RPBE//rev-vdW-DF2 gives the reaction BH3* → BH2* + H* on Ru(0001) precovered with 11.8 F per nm² (1.02 nm² cell) (remark: the barrier may be too high, as the path starts above the reactants' lowest state) an E$_a$ from the adsorbed reactant of 1.44 eV, a reverse activation barrier from the separately adsorbed products of 0.96 eV and a change in transition-state energy from the clean surface, with both energies relative to the gas of 2.97 eV.
rev-vdW-DF2 predicts that the elementary step Mo(CO)6* → Mo(CO)5* + CO* on Mo(110) at an O precoverage of 11.4 nm⁻² (supercell area of 1.75 nm²) (remark: this method missed its lab check on clean surfaces' barriers; the layer rearranges into a higher form than its reference, and a lower one may exist; the layer has a lower arrangement that the search missed) has an E$_a$ from the adsorbed reactant of 0.54 eV.